Computed values

Task: estimate the r2SCAN result for AgPd2 (#139).
Answer: mean energy of a set of vacancies 1.25 eV

Q: What does r2SCAN+rVV10 give for TiScSb (#129)?
A: The mean energy of a set of vacancies is 1.95 eV.

Q: What does r2SCAN give for Mo2Ti3Ge3 (#193)?
A: The mean energy of a set of vacancies is 1.69 eV.

Q: What does r2SCAN give for DyPdCu4 (F-43m)?
A: The mean energy of a set of vacancies is 1.31 eV.

Task: estimate the r2SCAN result for Ni7Mn (#225).
Answer: mean energy of a set of vacancies 1.70 eV

Q: What does r2SCAN+rVV10 give for Pb3CuZr5 (#193)?
A: The mean energy of a set of vacancies is 2.02 eV.

Task: estimate the r2SCAN result for Cu3Sc2Si (#194).
Answer: mean energy of a set of vacancies 1.46 eV

Q: What does r2SCAN give for Fe6MgGe6 (#191)?
A: The mean energy of a set of vacancies is 0.83 eV.

Q: What does r2SCAN give for Ni3Ca2Si5 (#72)?
A: The mean energy of a set of vacancies is 1.54 eV.

Task: estimate the r2SCAN result for AlNi4La (#65).
Answer: mean energy of a set of vacancies 1.42 eV

Task: estimate the r2SCAN result for Al5CoMn (#123).
Answer: mean energy of a set of vacancies 0.89 eV

Q: What does r2SCAN give for D03 NiFe3?
A: The mean energy of a set of vacancies is 1.31 eV.

Q: What does r2SCAN give for Hg2RhLa (#63)?
A: The mean energy of a set of vacancies is 1.13 eV.

Q: What does r2SCAN give for Mg17YK (#160)?
A: The mean energy of a set of vacancies is 0.99 eV.

Q: What does r2SCAN give for B20 MnSi?
A: The mean energy of a set of vacancies is 1.61 eV.

Task: estimate the r2SCAN result for FeZrSi (#62).
Answer: mean energy of a set of vacancies 2.60 eV

Q: What does r2SCAN give for AlAg4Ca (#65)?
A: The mean energy of a set of vacancies is 0.96 eV.

Task: estimate the r2SCAN result for FeGaAl (I4mm).
Answer: mean energy of a set of vacancies 1.58 eV

Q: What does r2SCAN give for MnHf2 (#227)?
A: The mean energy of a set of vacancies is 1.43 eV.

Task: estimate the r2SCAN result for Ga3ZnTh2 (#69).
Answer: mean energy of a set of vacancies 2.35 eV

Q: What does r2SCAN give for Ni4Hf3Ge4 (#71)?
A: The mean energy of a set of vacancies is 1.36 eV.

Task: estimate the r2SCAN result for Fe3Ge2 (#166).
Answer: mean energy of a set of vacancies 1.61 eV

Q: What does r2SCAN give for Y2Fe2Co15 (R-3m)?
A: The mean energy of a set of vacancies is 1.81 eV.

Q: What does r2SCAN give for Ag3MgY4 (#47)?
A: The mean energy of a set of vacancies is 1.22 eV.

Q: What does r2SCAN give for Cu3Y2Si (#11)?
A: The mean energy of a set of vacancies is 1.69 eV.

Q: What does r2SCAN give for alpha-ThSi2-type CaSi2?
A: The mean energy of a set of vacancies is 0.86 eV.

Q: What does r2SCAN give for Al5Mn2Sc (#139)?
A: The mean energy of a set of vacancies is 1.49 eV.

Q: What does r2SCAN give for Cd4HoCa (#191)?
A: The mean energy of a set of vacancies is 1.53 eV.

Q: What does r2SCAN give for ZnNi5 (#65)?
A: The mean energy of a set of vacancies is 1.38 eV.

Q: What does r2SCAN give for Ga3Co4V (#139)?
A: The mean energy of a set of vacancies is 0.89 eV.

Task: estimate the r2SCAN result for Cu3La4Si (#6).
Answer: mean energy of a set of vacancies 1.19 eV

Task: estimate the r2SCAN result for Al4Co5Fe (#166).
Answer: mean energy of a set of vacancies 1.40 eV